Computed values

Q: What does B3LYP give for cubic molybdenum antimonide (Mo$_{3}$Sb$_{7}$) (Im-3m)?
A: The volume per atom is 23 A^3/atom.